formula; space group; system; theory; remark; work function [eV]
MnFeS2; P-4m2; sheet, 1 layer; rVV10; doubtful; 5.0
SrLaIr2Ge4 (010); Amm2; slab thickness = 4.4 Å; HSE06; -; 2.8
Sn4Bi2P (10-11); R-3m; slab thickness = 3.7 Å; PBEsol; -; 4.2
AgCu4Al2; -; slab cut parallel to the (100) plane, ca. 8 Å thick, in the ordered crystal's own setting, outermost Ag sites occupied by Ir; HSE06; -; 4.3
HfZrRuRh (110); F-43m; slab thickness = 4.6 Å; HSE06; -; 4.0
Pd2Ag7; P-31m; (10-10) surface, 8.5 Å film; PBEsol; -; 4.3
ordered In0.25Ga0.75Se; -; neutral Ga vacancy (site 1 of 3) in a sheet, simulation box of 32 atoms; HSE06; doubtful; 6.1
InNiSb (110); F-43m; slab thickness = 6.6 Å; PBEsol; -; 4.6
Pt2Te (0001); P63/mmc; slab thickness = 4.3 Å; HSE06; doubtful; 4.8
VNi2Zn; P4/mmm; (110) surface, 3.6 Å film; mBEEF; -; 4.5
HfNbSn2S8; -; neutral Sn vacancy (site 2 of 2) in a sheet, 36-atom cell; r²SCAN+D3(BJ)-ATM; doubtful; 6.5
K2NbCl2Br4 (001); C2/m; slab thickness = 11.8 Å; SCAN+rVV10; -; 4.3
TaTi2C3 (11-20); P-3m1; slab thickness = 9.2 Å; PBEsol; -; 4.0
Sr2Cu3O5 (100); Cmmm; slab thickness = 3.9 Å; r2SCAN; -; 4.3
LaRhGe2 (001); Cmcm; slab thickness = 8.7 Å; r²SCAN+D3(BJ)-ATM; -; 3.9
Ti2Pt3 (001); Cmcm; slab thickness = 4.6 Å; vdW-DF-cx; -; 4.3
NbWAl6 (010); C2/m; slab thickness = 3.9 Å; PBEsol; -; 4.4
MgZn2Al2 (100); I4/mmm; slab thickness = 9.7 Å; HSEsol; -; 4.3
Pt3AuZn4; P4/mmm; (110) surface, 6.0 Å film; WC; -; 4.4
Y2FeC2; C2/m; (010) surface, 10.0 Å film; PBEsol; -; 3.4
Pt4NiAg (110); P4/mmm; slab thickness = 5.8 Å; PBEsol; -; 5.4
full-Heusler HfNi2Sn (110); Fm-3m; slab thickness = 6.6 Å; PBEsol; -; 4.3
Nb3ReSe8; Cm; 2D sheet, 2-layer stack; rVV10; -; 5.5
In4GaTe5; Immm; (001) surface, 10.8 Å film; HISS; -; 4.6
FeB4; Pnnm; (010) surface, 10.5 Å film; r2SCAN; -; 5.9
Ni2AlP (001); P21/c; slab thickness = 7.8 Å; r²SCAN+rVV10; -; 4.7
Fe2Zr3Si4 (010); C2/m; slab thickness = 3.9 Å; HSE06; -; 3.6
CaNiPN (100); P4/nmm; slab thickness = 5.4 Å; HSE06; -; 3.2
Au3Sn4; -; slab cut parallel to the (100) plane, ca. 8 Å thick, in the ordered crystal's own setting, outermost Sn sites occupied by Ge; HSE06; doubtful; 4.4
Fe3Sn; -; slab cut parallel to the (10-10) plane, around 9 angstroms thick, outermost tin swapped out for lead; r2SCAN; -; 4.3
Ba3Pd2Ge4; C2/m; (110) surface, 11.9 Å film; PBEsol; -; 3.2
TiPd2Sn; -; slab cut parallel to the (110) plane, around 9 angstroms thick, outermost palladium swapped out for nickel; r2SCAN; -; 4.4